* clean W(110) vs. a-Si3N4 bearing 4.3 NH2/nm² and 4.3 NH/nm², initial uptake of Hf(NO3)4 after the inhibitor bis(dimethylamino)dimethylsilane (100 Pa; a layer with a one-molecule gap in each cell wherever it stays), precursor pressure of 10 Pa: transition-state theory on optB88-vdW//r2SCAN+rVV10 (no better than guessing on published processes) (remark: r2SCAN+rVV10 missed its lab check on sticking probabilities; first steps on ideal surfaces, not a film's selectivity; one patch of a glass that a learned potential made; the slab has a lower form; this approach missed its lab check on selectivity; uptake on Si3N4 may be too high; uptake on W(110) may be too high) log10(R_W(110)/R_Si3N4) for uptake at 150 °C 0.0, log10(R_W(110)/R_Si3N4) for uptake at 250 °C 0.5, log10(R_W(110)/R_Si3N4) for uptake at 350 °C 1.4